{"formula": "zinc-blende SiGe", "sg": "F-43m", "case": "Zn on Si's site, an ordered alloy, charge 0, spin 1, about C3v symmetry, nucleus: Si with 4 Ge at 2.37 to 2.41 Å, 2.37 Å from the atom with the most spin, mean of 3 alike", "xc": "r²SCAN on HSE06 geometries", "remark": "probably depends on the cell's size", "N↑ − N↓ in the atom's Voronoi cell [electrons]": 0.011}
{"formula": "hafnium oxide", "sg": "Pca2₁", "case": "defect pair of an Y-on-Hf substitution and a F-on-O substitution (Y_{Hf}–F_{O}), charge +1, spin 1/2, on the O site with 3 Hf at a mean 2.10 Å, about C1 symmetry, nucleus: Y with 6 O at 2.19 to 2.36 Å and 1 F at 2.20 Å, part of the defect, 2.36 Å from the atom with the most spin", "xc": "PBEsol on HSE06 geometries", "remark": "the electron may be partly the host's own", "N↑ − N↓ in the atom's Voronoi cell [electrons]": -0.002}
{"formula": "4H-SiC", "sg": "P63mc", "case": "interstitial Ir, 4H polytype, charge 0, spin 1/2, about C1 symmetry, nucleus: Si with 4 C at 1.80 to 1.89 Å, 5.38 Å from the atom with the most spin", "xc": "r²SCAN on HSE06 geometries", "N↑ − N↓ in the atom's Voronoi cell [electrons]": 0.007}
{"formula": "HfSiO4", "sg": "I41/amd", "case": "Si on Hf's site next to Si on Hf's site, charge +3, spin 3/2, about C1 symmetry, nucleus: Si with 4 O at 1.60 to 1.67 Å, part of the defect, 4.03 Å from the atom with the most spin", "xc": "r²SCAN on HSE06 geometries", "N↑ − N↓ in the atom's Voronoi cell [electrons]": 0.000}
{"formula": "wurtzite AlN", "sg": "P63mc", "case": "Re on Al's site, charge -1, spin 5/2, about C3v symmetry, nucleus: Re with 4 N at 2.09 to 2.15 Å, part of the defect and with the most spin", "xc": "r²SCAN on HSE06 geometries", "N↑ − N↓ in the atom's Voronoi cell [electrons]": 3.359}
{"formula": "diamond cubic Si", "sg": "Fd-3m", "case": "Au on Si's site next to Se on Si's site, charge +2, spin 1/2, about Cs symmetry, nucleus: Au with 3 Si at 2.41 to 2.43 Å and 1 Se at 2.71 Å, part of the defect, 2.41 Å from the atom with the most spin", "xc": "DD-PBE0 on HSE06 geometries", "N↑ − N↓ in the atom's Voronoi cell [electrons]": 0.162}
{"formula": "hexagonal boron nitride", "case": "defect pair of a Si-on-B substitution and an O-on-N substitution (Si_{B}–O_{N}), at the measured lattice, charge +1, spin 1/2, about Cs symmetry, nucleus: Si with 2 N at 1.68 Å and 1 O at 1.75 Å, part of the defect and with the most spin", "xc": "DD-PBE0 on HSE06 geometries", "N↑ − N↓ in the atom's Voronoi cell [electrons]": 0.583}
{"formula": "monoclinic zirconia", "sg": "P2₁/c", "case": "defect pair of a Hf-on-Zr substitution and a Ge-on-Zr substitution (Hf_{Zr}–Ge_{Zr}), charge +1, spin 1/2, about C1 symmetry, nucleus: Hf with 7 O at 2.02 to 2.26 Å, part of the defect, 2.13 Å from the atom with the most spin", "xc": "PBEsol on HSE06 geometries", "N↑ − N↓ in the atom's Voronoi cell [electrons]": -0.010}
{"formula": "rutile SnO2", "sg": "P42/mnm", "case": "In on Sn's site next to interstitial H, charge +1, spin 1/2, about C1 symmetry, nucleus: Sn with 6 O at 2.04 to 2.09 Å, 4.78 Å from the atom with the most spin", "xc": "DD-PBE0 on HSE06 geometries", "N↑ − N↓ in the atom's Voronoi cell [electrons]": 0.000}
{"formula": "gallium nitride", "case": "defect pair of a F interstitial and an In-on-Ga substitution (Fᵢ–In_{Ga}), charge 0, spin 1/2, about C1 symmetry, nucleus: Ga with 4 N at 1.90 to 1.93 Å, 1.9 Å from the atom with the most spin", "xc": "DFT-HSE06", "remark": "this charge is never the stable one", "N↑ − N↓ in the atom's Voronoi cell [electrons]": -0.005, "PAW-sphere s spin population of the atom [electrons]": -0.006, "atomic p spin population ρp (PAW sphere) [electrons]": -0.012, "d-orbital spin population in the atom's PAW sphere [electrons]": 0.010}
{"formula": "A-type lanthanum oxide", "case": "defect pair of a H interstitial and a Hf-on-La substitution (Hᵢ–Hf_{La}), charge -1, spin 1/2, about Cs symmetry, nucleus: Hf with 5 O at 2.05 to 2.12 Å and 1 H at 2.10 Å, part of the defect, 4.13 Å from the atom with the most spin", "xc": "DD-PBE0 on HSE06 geometries", "remark": "a lower, rearranged state exists; the cell is far too small for this state", "N↑ − N↓ in the atom's Voronoi cell [electrons]": 0.003}
{"formula": "gallium arsenide", "case": "defect pair of a Se-on-As substitution and a N-on-As substitution (Se_{As}–N_{As}), charge 0, spin 1/2, about Cs symmetry, nucleus: Se with 4 Ga at 2.53 to 2.70 Å, part of the defect, 2.7 Å from the atom with the most spin", "xc": "PBEsol on HSE06 geometries", "remark": "this charge is never the stable one; the cell is far too small for this state", "N↑ − N↓ in the atom's Voronoi cell [electrons]": 0.014}